| crystal | system | functional | remark | result |
|---|---|---|---|---|
| RuH(PF<sub>3</sub>)<sub>2</sub>⁺ + H + 2e⁻ channel in electron ionization of gaseous RuH<sub>2</sub>(PF<sub>3</sub>)<sub>2</sub> | - | ωB97M-V//ωB97X-D3(BJ) | not checked against measurements | reaction threshold energy from thermochemistry at 0 K 10.11 eV |
| gaseous RhH(CO)4 | - | PBE0-D3(BJ) | - | dipole moment (magnitude) 0.58 D; HOMO energy level -7.51 eV; theoretical energy gap between the HOMO and LUMO 6.44 eV; zero-point energy 104.8 kJ/mol; S° at 298 K 417 J/(mol K) |
| Si dangling bond bonded to two O atoms and one Si atom near the interface between SiO<sub>2</sub> and Si(110) | 1.4 Å into the amorphous SiO2 from interface 1, total charge 0, reaction: Si• + H2O → Si-OH + H | RPBE | one path at one site in one model; the released atom ends up bonded, not free; an end point may not be fully relaxed; more than one step, with one saddle converged; the path dips below its start; not checked against measurements | E<sub>a</sub>,fwd 0.50 eV |
| InGaZnO<sub>4</sub> in the amorphous phase | H atom (of a hydroxyl; nearest O at 0.983 and 1.78 Å; its O has Ga at 1.88 Å (which has 4 O), Zn at 2.27 Å (5 O)) at interstitial H (charge -1; as a hydroxyl; nearest metals Zn at 2.2 Å, Ga at 2.4 Å, Ga at 2.6 Å, In at 2.7 Å and Ga at 3.1 Å) | LAK on r2SCAN geometries | such values missed their lab check, which had only other elements; a learned potential made the glass; the structure isn't a minimum in HSE06; metals trap two of the electrons, and in HSE06 such forms are almost never as stable as charge +1; includes a lasting rearrangement of the glass | C_Q (e²qQ/h) of ²H 0.238 MHz; electric-field-gradient (EFG) asymmetry η 0.10 |